vdW-DF2 predicts that trigonal ScBiGa2O6 (P-3) (remark: doubtful: it includes the strain energy of another functional's geometry) has a formation enthalpy of -2.20 eV per atom.